Simulation summary

We ran a mean-field microkinetic model on rev-vdW-DF2 (worse than guessing on published processes) on thermal ALD of Ru on Ru(0001) from RuOF4, then SiH4 (doses: 10 Pa for 2 s then 100 Pa for 10 s, with 5 s purges) (remark: this model missed its lab check; some by-products' volatility is assumed; no growth of Ru, with solid SiO2 favoured; that may be false, as this functional puts deposition too far uphill; the outcome rests on a by-product's vapour pressure, which is very unsure) and found that its net number of Ru atoms deposited per unit area per cycle at 100 °C is 0.00 atoms/nm².
We ran a mean-field microkinetic model on optB88-vdW//rev-vdW-DF2 (worse than guessing on published processes) on thermal ALD of RuSi on Ru/Si-terminated CsCl-type RuSi(110) from [RuCl2(CO)3]2, then SiCl4, then H2 (doses: 10 Pa for 2 s then 100 Pa for 10 s then 100 Pa for 10 s, with 5 s purges) (remark: this model missed its lab check; growth from the precursor alone may be false; the model has no sink for the precursor's carbon, so any that stays limits growth; unlimited, CVD-like growth from an endless supply of gas, off the film's composition) and found that its net number of Ru atoms deposited per unit area per cycle at 400 °C is 27 atoms/nm² and its net number of Si atoms deposited per unit area per cycle at 400 °C is 0.00 atoms/nm².